Simulation summary

| Compound | Space group | System | Theory | Remark | Result |
|---|---|---|---|---|---|
| additional rhodium atom in the amorphous TeO2 matrix | - | charge +1, Fermi level at mid-gap, mean over cells' lowest sites | r²SCAN+rVV10 on r²SCAN geometries | not checked against measurements; a learned potential made the glass | solution energy relative to bulk Rh 0.86 eV; solution energy relative to a free rhodium atom -4.92 eV |
| zinc-blende aluminium arsenide | F-43m | Si on the Al site neighboring Si on the Al site, charge 0, Cs symmetry, local vibrational mode: the 2nd highest of 6 found about its light atoms, in a phonon gap | r²SCAN | its lab check passed, but had no case like this; the defect has a further local mode, which wasn't calculated | mode frequency (harmonic) 320 1/cm; ω_harm (64-site cell, 1 k-point) 320 1/cm; harmonic vibrational wavenumber with ³⁰Si substituted for ²⁸Si at both Si atoms of the defect 318 1/cm |
| bare AlN(10-10) | - | F atom (bonded to C; F-C 1.34 Å; one of 6 alike) of intact adsorbed octafluorocyclobutane, coverage 1.08 per nm² | r²SCAN+rVV10 | - | vertical position with respect to the top non-H surface atom prior to adsorption 5.3 angstrom |
| amorphous gallium zinc oxide with an atomic Ga:Zn ratio of 2:1 | - | O atom (bonded to 1 Ga and 2 Zn; to 2 Ga and 2 Zn without the defect; 1.62 Å from the defect) at interstitial H (charge +1; as a hydroxyl; nearest metals Ga at 2.3 Å, Ga at 2.4 Å, Ga at 2.6 Å, Zn at 2.6 Å and Zn at 3.0 Å) | HSE06 on r²SCAN geometries | such values missed their lab check; a learned potential made the glass | oxygen-17 quadrupolar coupling C_Q -3.90 MHz |
| InGaZnO4 (amorphous, surface OH: 6.9 nm⁻²) | - | band of the O-H stretch of hydrogen-bonded OH bonded to Ga and In (one mode per cell) at the reacting site after the step O-H* + O-AlCl2* → (O)2AlCl* + HCl (earlier: AlCl3 monomer binds at O-H and loses Cl as HCl), 1.2 nm² cell | r²SCAN+rVV10 | not checked against measurements; one small patch, and a learned potential made the glass; other bonds also changed, which the equation doesn't show; the product may have lower forms | integrated IR absorption intensity per cell, polarised along the surface normal 39 km/mol |
| fluorine-passivated Si(100)-2×1 surface with a single F on every dimer atom | - | O atom (in CH2O2; bonded to C, and to Si of the surface) of reacted HCOOH (inserted into a surface Si-Si bond), coverage 0.85 per nm² | r²SCAN+rVV10 | other products may be lower | length of the O–C bond 1.42 angstrom; bond length between adsorbate O and surface Si 1.64 angstrom; vertical position with respect to the top non-H surface atom prior to adsorption -0.4 angstrom |
| complex of one oxygen vacancy and 2 fluorine atoms near the interface of SiO2 on the polar surfaces of GaN | - | 1.4 Å into the amorphous SiO2 from interface 2, the N face, (000-1), of GaN against SiO2 | HSE06 | one site in one model; not checked against measurements | total energy gain from adding 2 free F atoms, charge state 0 throughout 9.48 eV; binding energy relative to 2 free F atoms (positive if bound), Fermi level at the CBM of GaN 9.48 eV |
| GaN(0001), with three Cl for every four top Ga atoms | - | one impact of a neutral 35 eV Ar atom, incident along the normal, aimed at a point 0.1 Å from the highest atom, which is Cl, on a line that passes 0.13 Å from Cl 2.1 Å above the top and 0.40 Å from Ga at the top, slab at 0 K, depths below the host's highest atom, negative above it | r²SCAN molecular dynamics | one trajectory, not a mean | potential energy change at 537.4 fs 11.05 eV |